Simulation summary

Within r²SCAN+rVV10 shifted to the HSE06 gap, NaAg3HfSe4 (P-43m) is found to have a direct absorption coefficient at 589 nm of 0.00 per μm and a η_max of an ideal 0.5 μm thick solar cell (direct transitions only) of 7.4 %.
Ta8Rh (I4/mmm) was studied in DFT-r2SCAN, where its mean Ta Bader volume equals 17.1 Å³ and its mean Rh Bader volume equals 19.9 Å³.
Within DFT-r2SCAN, FeRu6Ga5 (Cmmm) is found to have a C44 of 130 GPa, a C55 of 134 GPa and a C66 of 82.0 GPa.
Mg3Pt2Zn (Pnma) was studied in DFT-r2SCAN, where its main component Vzz of the EFG tensor at Zn equals -5.03 ×10²¹ V/m², its asymmetry parameter of the electric field gradient at Zn equals 0.64, its magnitude of CQ(Zn) equals 14.8 MHz and its max. NQR freq. (Zn) equals 4.17 MHz.
Within DFT-r2SCAN, Hf3Re2Zn (P4/mmm) is found to have a volume of 18 Å³ per atom.
Within DFT-r2SCAN, Li3SrP2 (C2/m) is found to have a density of states effective mass for electrons of 1.8 m_e, an effective density of states at the conduction band edge at 300 K of 6.1e+19 per cm³, an energy separation between the two lowest conduction bands of 1.44 eV, an effective mass (holes) of 0.58 m_e, a m*_DOS,h of 0.80 m_e and an effective density of states at the valence band edge at 300 K of 1.8e+19 per cm³.
BaAu3Ga2 (Cmcm) was studied in DFT-r2SCAN (remark: metallic, and in good metals electrons carry most of the heat), where its B/G ratio equals 3.45, its compressional wave velocity equals 3.04 km s⁻¹, its transverse speed of sound equals 1.39 km s⁻¹, its mean sound speed equals 1.57 km s⁻¹, its Debye temperature θD equals 166 K and its minimum lattice contribution to the thermal conductivity equals 0.41 W/m-K.
Within DFT-HSE06, TcC3O3Cl (I-43m) is found to have a theoretical smallest valence-to-conduction band separation at the same k-point of 4.24 eV and a theoretical energy gap including spin-orbit interaction of 4.20 eV.